Formula & Case & Method & Remark & Result \\
\hline
dimerized Si(100)-(2×1) surface saturated with one Cl atom per dimer atom & reaction Ru(tmm)(CO)3 → Ru(tmm)(CO)2* + CO (Ru(tmm)(CO)3 = tricarbonyl(trimethylenemethane)ruthenium), 1.18 nm² slab cell, gas phase at 10 Pa & transition-state theory on HSE06-D3(BJ)//r²SCAN+rVV10 & not checked against measurements & E$_a$,des of the gaseous product at 250 °C (Arrhenius) 0.07 eV; 250 °C desorption rate constant of the gaseous product, as log10(k/s⁻¹) 12.7 \\
Ru(0001)-(2×2)-O (0.25 ML, hcp sites) & HfCl4 adsorbed on a full inhibitor layer of aniline (bound by aniline → C6H6N* + ½ H2; 4.0 per nm²), less one molecule per cell,, slab cell with a surface area of 1.76 nm² & r²SCAN+rVV10 & not checked against measurements & non-dissociative adsorption energy (negative if bound) -2.20 eV \\